Compound, Method, E_bind [eV], Memory window [V], log10 retention time (s), log₁₀(t_erase/s)
"threefold vacancy beside Nb in HfO2, 5 nm on 3.5 nm of SiO2", "VASP (PBEsol, Makov-Payne)", -0.505, 3.12, 9.83, -1.36